{"formula": "Pt2LaO4", "sg": "P42/mmc", "xc": "r²SCAN", "polarization-dependent reflectance difference (633 nm) [points]": 12, "imaginary part of the interband dielectric function averaged over 800–2500 nm": 6.1, "⟨σ_abs⟩/V over the 700–1350 nm band for a small sphere in H₂O [μm² per μm³]": 29.0, "⟨σ_abs⟩/V over the 400–700 nm band for a small sphere in H₂O [μm² per μm³]": 7.6}